First-principles data

Ce₂In in P6₃/mmc was studied in r2SCAN, where its occupation n_5p per In atom equals 2.1 and its centroid of the occupied In 5p PDOS (EF = 0) equals -1.16 eV. La₃Rh₂Ga₃ in P6̄2m was studied in r2SCAN, where its occupation n_4s per Ga atom equals 1.3, its centroid of the occupied Ga 4s PDOS (EF = 0) equals -6.23 eV, its occupation n_4p per Ga atom equals 1.9 and its centroid of the occupied Ga 4p PDOS (EF = 0) equals -1.81 eV. Ba₂Ca₃Al₃Ge₄ in P6̄2m was studied in r2SCAN, where its occupation n_4p per Ge atom equals 3.7 and its centroid of the occupied Ge 4p PDOS (EF = 0) equals -2.29 eV. Within r²SCAN+rVV10, TiSeS in P2₁/m is found to have an occupation n_3d per Ti atom of 2.6, a centroid of the occupied Ti 3d PDOS (EF = 0) of -3.23 eV, an occupation n_4p per Se atom of 4.5, a centroid of the occupied Se 4p PDOS (EF = 0) of -2.83 eV, an occupation n_3p per S atom of 4.5 and a centroid of the occupied S 3p PDOS (EF = 0) of -3.37 eV. Sr₃Ag₂ in R3̄ was studied in r2SCAN, where its occupation n_4d per Ag atom equals 9.9 and its centroid of the occupied Ag 4d PDOS (EF = 0) equals -5.01 eV. Within r²SCAN+rVV10, Ba8Pt3P in R-3m is found to have an occupation n_5p per Ba atom of 6.0, a centroid of the occupied Ba 5p PDOS (EF = 0) of -14.20 eV, an occupation n_5d per Pt atom of 9.5, a centroid of the occupied Pt 5d PDOS (EF = 0) of -3.04 eV, an occupation n_3p per P atom of 5.0 and a centroid of the occupied P 3p PDOS (EF = 0) of -2.01 eV. Within r2SCAN, Y₄GaGeN in Cmcm is found to have an occupation n_4s per Ge atom of 1.4, a centroid of the occupied Ge 4s PDOS (EF = 0) of -8.45 eV, an occupation n_4p per Ge atom of 3.3, a centroid of the occupied Ge 4p PDOS (EF = 0) of -2.16 eV, an occupation n_2p per N atom of 4.1 and a centroid of the occupied N 2p PDOS (EF = 0) of -3.97 eV. Ca11Au4Sn9 in Cmmm was studied in r2SCAN, where its occupation n_5d per Au atom equals 9.8, its centroid of the occupied Au 5d PDOS (EF = 0) equals -4.99 eV, its occupation n_5s per Sn atom equals 1.7, its centroid of the occupied Sn 5s PDOS (EF = 0) equals -7.34 eV, its occupation n_5p per Sn atom equals 3.5 and its centroid of the occupied Sn 5p PDOS (EF = 0) equals -2.26 eV. GaAl2(PO4)3 in C2 was studied in r2SCAN, where its occupation n_3p per P atom equals 1.0, its occupied P 3p band center relative to the valence band maximum equals -5.01 eV, its occupation n_2p per O atom equals 5.1 and its occupied O 2p band center relative to the valence band maximum equals -2.56 eV. Within r²SCAN+rVV10, C6H18N4O4 in P21/c is found to have an occupation n_2p per C atom of 2.5, an occupied C 2p band center relative to the valence band maximum of -4.49 eV, an occupation n_1s per H atom of 0.6, an occupied H 1s band center relative to the valence band maximum of -5.48 eV, an occupation n_2p per O atom of 4.8 and an occupied O 2p band center relative to the valence band maximum of -2.82 eV. YAuTe₂ in Amm2 was studied in r²SCAN+rVV10, where its occupation n_4d per Y atom equals 2.0, its occupation n_5d per Au atom equals 9.6, its centroid of the occupied Au 5d PDOS (EF = 0) equals -4.42 eV, its occupation n_5s per Te atom equals 1.8, its centroid of the occupied Te 5s PDOS (EF = 0) equals -11.29 eV and its occupation n_5p per Te atom equals 4.5. ε-HfH₂ was studied in r2SCAN, where its occupation n_5d per Hf atom equals 3.2, its centroid of the occupied Hf 5d PDOS (EF = 0) equals -3.84 eV, its occupation n_1s per H atom equals 1.1 and its centroid of the occupied H 1s PDOS (EF = 0) equals -7.12 eV.